First-principles data

Crystal, Symmetry, Functional, Total DOS at the Fermi energy calculated with SOC [per eV per atom], E_coh with spin-orbit coupling [eV per atom]
RhPt6Zn intermetallic, P4/mmm, r2SCAN, 1.01, 4.88